Computed values

LDA+U gives B2HoNi3 (space group P6/mmm, #191) (remark: not the ground state) a net magnetic moment μ of 0.69 μB per atom.

BEEF-vdW predicts that AgLuO2 (space group P6_3/mmc, #194) has an E_form of -2.34 eV atom⁻¹.

r²SCAN gives ordered Cd0.2Hg0.4Zn0.4Se (space group R3m, #160) (R3m order with 12% unlike pairs) an E_form of -0.55 eV atom⁻¹.

r²SCAN gives As4BGa4N (space group Imm2, #44) an average DOS within approximately ±0.2 eV of the Fermi level of 0.084 states/eV per atom.

GGA-PBEsol gives Rh7Sn3 (space group C2/m) (at 9 GPa) a calculated E_gap of 0.00 eV.

MGGAC predicts that Fr2AgCl6 (space group Fm-3m) (at 1.5 GPa) has a calculated E_gap of 0.00 eV.

PET-MAD-S 1.6 (machine-learned potential) gives Ag5F4I (space group I4/m) (+2.25% biaxial strain in the (001) plane, other dimensions held) a strain energy of 7.547 meV atom⁻¹ and a mean in-plane normal stress in the tension-positive convention of 2.931 GPa.

HSE06+D3(BJ) gives C18H14O2Se2 (space group P-1, #2) (+1.5% biaxial strain in the (010) plane, other dimensions held) a calculated E_gap of 1.23 eV.

GGA-PBEsol gives AlInS2Te2Zn (space group C2, #5) a volume per atom of 26.8 A^3/atom.

r²SCAN gives CdCoO4Rh (space group Pnma, #62) a largest on-site spin moment of 0.000 μ_B.

MACE-MPA-0 (machine-learned potential) gives Sn2Ge2SSe3 (space group I4/mmm) (remark: without LO-TO splitting) a highest optical phonon frequency at Γ of 148 1/cm.

r²SCAN gives MnCo2Al (space group Fm-3m) (-1.6% biaxial strain in the (110) plane) an average DOS within approximately ±0.2 eV of the Fermi level of 0.481 states/eV per atom, a mean Fermi speed of 1.805 10⁵ m/s, a spin polarization near the Fermi level of 54.79 % and a largest on-site spin moment of 2.730 μ_B.